Calculated properties

compound; symmetry; case; theory; result
Ta2Si3C4Ge; I-4m2, tetragonal; -; DFT-r2SCAN; min. optical phonon freq. at Γ (imag. as negative) 58.92 1/cm
Al3BP3Sb; P3m1; -; DFT-PBEsol; min. optical phonon freq. at Γ (imag. as negative) 43.06 1/cm
TlF; P4/nmm, tetragonal; at a pressure of 1 GPa; DFT (LDA); min. optical phonon freq. at Γ (imag. as negative) 42.60 1/cm
MnZn2CoSe4; P-42m; -; DFT-r2SCAN; min. optical phonon freq. at Γ (imag. as negative) 64.93 1/cm
ZrPd2Au; I4/mmm, tetragonal; at a pressure of 20 GPa; DFT-r2SCAN; min. optical phonon freq. at Γ (imag. as negative) 145.8 1/cm
CuCdInS3; Cm, monoclinic; -; DFT-HSE06; min. optical phonon freq. at Γ (imag. as negative) 57.87 1/cm
CuF3; R-3c, rhombohedral; -; DFT-r2SCAN; min. optical phonon freq. at Γ (imag. as negative) 100.1 1/cm
Sn7C; Pmm2, orthorhombic; -; DFT-r2SCAN; min. optical phonon freq. at Γ (imag. as negative) 37.30 1/cm
VTiCN; R3m, rhombohedral; at a pressure of 5 GPa; DFT-PBEsol; min. optical phonon freq. at Γ (imag. as negative) 207.5 1/cm
Rb2Cd2F4BrCl; I4mm, tetragonal; at a pressure of 2 GPa; DFT-PBEsol; "min. optical phonon freq. at Γ (imag. as negative) 55.60 1/cm; average electronic part of the relative permittivity 2.909; isotropically averaged refractive index n(λ → ∞) 1.706; double refraction (n_e − n_o) 0.121"
ZnLaCoAl2; P4/mmm, tetragonal; -; SevenNet-l3i5 (machine-learned potential); min. optical phonon freq. at Γ (imag. as negative) -92.66 1/cm
HfRu3B; Pm-3m; -; DFT-HSE06; min. optical phonon freq. at Γ (imag. as negative) 133.1 1/cm